Simulation summary

| Formula | Space group | System | Functional | Remark | Result |
|---|---|---|---|---|---|
| InBiS | C2/m, No. 12 | - | HSE06+D3 | - | cell volume per atom 31 A^3/atom |
| 4Hb-TaS2 | P6_3/mmc, No. 194 | vanadium-on-tantalum substitution (site 1 of 2), 1 out of 12 | r²SCAN | - | maximum spin magnetic moment on a single atom 1.778 Bohr magnetons |
| Ba2Mg2PbGe | Imma | - | PET-OMAD-S (machine-learned potential) | - | cell volume per atom 31 A^3/atom |
| Cs5H4Br | C2/m, No. 12 | (100) slab, film thickness 13.2 Å | r2SCAN+D3(BJ) | - | ionization potential 3.2 eV |
| RbLi2BiCl6 | R-3, No. 148 | silicon-on-bismuth substitution, 1 out of 4 | HSE06 | - | calculated largest gap near E_F 2.438 eV; calculated ε(lowest unoccupied) − ε(highest occupied) 1.169 eV; total spin magnetic moment of the cell 1 Bohr magnetons; maximum spin magnetic moment on a single atom 0.355 Bohr magnetons |
| orthorhombic SrSnO3 | Pnma, No. 62 | chromium-on-tin substitution, 1 out of 8 | vdW-DF-cx | - | total spin magnetic moment of the cell 2 Bohr magnetons; maximum spin magnetic moment on a single atom 1.828 Bohr magnetons |
| Ta6Nb2CN3 | P2/m | neutral Ta vacancy (site 3 of 3), 24-atom cell | r2SCAN+D3(BJ)-ATM | - | density of states within about 0.4 eV of the Fermi energy 0.397 states/eV per atom |
| Mn3PtS8 | R-3m, No. 166 | - | r2SCAN+rVV10 | - | ΔE_f -0.8 eV/atom |
| YScCu | P4/nmm, No. 129 | (101) slab, film thickness 11.1 Å | r²SCAN | - | density of states within about 0.2 eV of the Fermi energy 1.049 states/eV per atom |
| Sn3Ge4 | P-1, No. 2 | antimony-on-tin substitution (site 3 of 3), 1 out of 12 | LDA | doubtful: it includes the strain energy of another functional's geometry | substitution energy E_sub 0.6 eV |
| Ge2Si3 | C2/c, No. 15 | (110) slab, 14.0 Å thick hydrogen-passivated film | r²SCAN | - | ionization potential 4.7 eV |
| TiWB2 | Amm2 | neutral B vacancy (site 1 of 2), 28-atom cell | PBEsol | - | density of states within about 0.4 eV of the Fermi energy 0.298 states/eV per atom |